Calculated properties

## the gas-phase dissociative electron attachment e⁻ + TaOF3 → TaOF2⁻ + F
CCSD(T)//ωB97X-D3(BJ) results
remark: not checked against measurements
thermochemical threshold energy at 0 K: 4.63 eV

## bare, unpassivated (100) TiN, surface Ti atom (bonded to 5 N, and to N of the adsorbate; 0.1 Å below the adsorbate-free surface's top heavy atom) beside intact adsorbed trisilylamine, coverage 0.86 per nm²
PBEsol ΔSCF on r²SCAN+rVV10 geometries results
remark: its lab check passed, but had no case like this; at best metastable, as a reacted form is lower
core-level Ti 2p3/2 binding-energy shift (relative to the substrate's own line): -0.09 eV

## amorphous SiO₂ with 4.1 OH/nm², reaction O-H* + SiMe3(NMe2) → O-SiMe2(NMe2)* + CH4 (first ligand exchange), 1.45 nm² cell
RPBE//r²SCAN+rVV10 results
remark: not checked against measurements; one patch of a glass that a learned potential made
adsorption energy before reaction (negative if bound): 0.14 eV
reaction energy (from the separated reactants to the separated products): -1.08 eV
reaction energy (from the separated reactants to the separated products, at the best site found): -1.35 eV
reaction energy (from the separated reactants to the adsorbed products, before desorption): -0.83 eV
desorption energy of the gaseous product: -0.25 eV

## free pair of neutral scandium and mercury atoms, lowest electronic state found, head-on collision, by centre-of-mass energy
scalar-relativistic r²SCAN results
remark: not checked against measurements
distance of closest approach (at 1 eV): 2.254 Å
distance of closest approach (at 3 eV): 2.028 Å
distance of closest approach (at 10 eV): 1.727 Å
distance of closest approach (at 30 eV): 1.432 Å
distance of closest approach (at 100 eV): 1.126 Å
distance of closest approach (at 300 eV): 0.876 Å

## wurtzite GaN:Ge with 6.25% cation-site substitution and 2.08% of cation sites vacant for charge compensation, stress-free, one quasi-random Ga44Ge3N48 cell, uniform polarization reversal through the layered hexagonal structure
r2SCAN results
remark: the same calculation in r2SCAN+rVV10 missed its lab check; real films switch at far lower fields
intrinsic coercive field from the path's steepest slope (forward): 37.7 MV/cm
intrinsic coercive field from the path's steepest slope (backward): 37.6 MV/cm

## low-density amorphous structure of InGaZnO₄ at 4.75 grams per cubic centimetre, H atom (neighbours In at 1.90 Å (which has 5 O), In at 1.92 Å (5 O); nearest O at 2.67 and 2.75 Å) at interstitial H (charge -1; as H on metal; nearest metals In at 1.9 Å, In at 1.9 Å, Ga at 3.2 Å, Ga at 3.2 Å and Zn at 3.3 Å)
LAK on r²SCAN geometries results
remark: such values missed their lab check, which had only other elements; a learned potential made the glass; usually not the lowest form at this charge; includes a lasting rearrangement of the glass
quadrupole coupling C_Q of ²H: 0.061 MHz
field-gradient asymmetry η: 0.20

## wurtzite AlN co-doped with Ca (12.5% of cation sites) and Si (12.5% of cation sites), stress-free, one quasi-random Al36Ca6Si6N48 cell, single domain
r²SCAN+rVV10 results
remark: not checked against measurements
elastic constant C11: 331 GPa
elastic constant C12: 136 GPa
elastic constant C13: 108 GPa
elastic constant C33: 318 GPa
elastic constant C44: 99 GPa

## bare Mo(110) versus amorphous Si₃N₄ with surface densities of 4.3 nm⁻² NH₂ and 4.3 nm⁻² NH, initial uptake of Mo(CO)6 after the inhibitor butyl(dimethylamino)dimethylsilane (100 Pa; a layer with a one-molecule gap in each cell wherever it stays), precursor at 10 Pa
transition-state theory on r²SCAN+rVV10 (no better than guessing on published processes) results
remark: this method missed its lab check on sticking probabilities; first steps on ideal surfaces, not a film's selectivity; one patch of a glass that a learned potential made; the slab has a lower form; this approach missed its lab check on selectivity; uptake on Mo(110) may be too high
log10 of the uptake rate on Mo(110) over that on Si3N4 (150 °C): 11.8
log10 of the uptake rate on Mo(110) over that on Si3N4 (250 °C): 10.3
log10 of the uptake rate on Mo(110) over that on Si3N4 (350 °C): 9.3

## F-covered Ru(0001) (4.0 F atoms per nm² on the terrace), etch step *RuO + *F → RuOF(g) (the Ru is an adatom, and takes F from the terrace), 1.01 nm² cell
transition-state theory on RPBE//r²SCAN+rVV10 results
remark: not checked against measurements; a higher saddle may lie on the way; a structure isn't fully relaxed; its electronic state is in doubt; the products lie above the transition state
log10 of the rate constant of crossing the barrier in s⁻¹ (25 °C): 3.0
log10 of the rate constant of crossing the barrier in s⁻¹ (250 °C): 7.3
log10 of the rate constant of crossing the barrier in s⁻¹ (600 °C): 9.7

## aluminium nitride (AlN), point defect Ca_Al
r2SCAN results
unpaired electrons (charge 0): 1
unpaired electrons (charge -1): 0.0

## gaseous Sc(SH)3, name: tris(sulfanyl)scandium
B2GP-PLYP-D3(BJ)//ωB97X-D3(BJ) results
remark: not checked against measurements
vertical ionization energy: 9.96 eV
adiabatic ionization energy: 9.01 eV
vertical electron affinity: 1.11 eV
adiabatic electron affinity: 1.43 eV
anion vertical detachment energy: 1.67 eV

## gaseous FeO(OH), name: hydroxooxoiron
ωB97M-V//ωB97X-D3(BJ) results
remark: not checked against measurements; a ground state's spin is unsure
vertical electron affinity: 2.08 eV
adiabatic electron affinity: 2.21 eV

## bare, unpassivated (110) NiAl, F atom (bonded to Al of the surface) of reacted CF3 (split into CF2 (on Ni) and F (on Al)), coverage 1.08 per nm²
r²SCAN ΔSCF on r²SCAN+rVV10 geometries results
remark: not checked against measurements; other products may be lower
core-level F 1s binding-energy shift (relative to F bonded to H in gaseous HF, after adding the adsorbate-free surface's work function): -6.05 eV
initial-state part of the F 1s shift (relative to F bonded to H in gaseous HF, after adding the adsorbate-free surface's work function): -1.41 eV
final-state (screening) part of the F 1s shift (relative to F bonded to H in gaseous HF, after adding the adsorbate-free surface's work function): -4.64 eV

## gaseous PH2(NHMe), name: (methylamino)phosphine
PBE0-D3(BJ)//ωB97X-D3(BJ) results
remark: not checked against measurements
vertical ionization energy: 9.21 eV
adiabatic ionization energy: 8.05 eV

## vitreous Al₃O₃N, reaction Al-O + H2O → Al-OH + H-O of one molecule with one Al-O bond, at one 1.79 Å bond picked as typical, with the attacked Al bonded to 2 O and 2 N, and the leaving O to 3 Al at angles of 89° and 131° to the bond
transition-state theory on r²SCAN+rVV10 results
remark: not checked against measurements; a learned potential made the glass; other bonds change too; may be several orders of magnitude too high; the search is unsure in glasses with a metal; includes the molecule's move from another atom, where it may react more easily; rough, as the saddle's unstable mode wasn't resolved; the attacked bond doesn't fully break; no tunnelling or back reaction
log10 of the rate constant in s⁻¹ (once the molecule is beside the bond, 25 °C): 2.7

## hydroxyl-terminated β-Ga₂O₃(010), 5.8 terminal OH and 5.8 bridging OH per nm², reaction O-H* + Hf(NMe2)4 → O-Hf(NMe2)3* + HNMe2 (first ligand exchange), 1.37 nm² cell
r²SCAN+rVV10 results
remark: other bonds change too
Bader charge of the reacting H atom at the transition state: 0.59 e
Bader charge of the reacting Hf atom at the transition state: 2.55 e
Bader charge of the reacting N atom at the transition state: -1.25 e